Calculated properties

Crystal; System; Method; Remark; Effective correlation energy U [eV]
a-InGaZnO4 (cooled at 270 K/ps) with interstitial O; at a site where it rests at charge 0 as a peroxide ion, with O bonded to Zn at 2.00 Å, In at 2.09 Å, and O bonded to In at 2.12 Å, Zn at 2.27 Å, Zn at 2.32 Å; HSE06 (relaxed in HSE06); "a learned potential made the glass; not checked against measurements, and a related check on crystals missed; one site in one model; includes a lasting rearrangement of the glass"; 0.63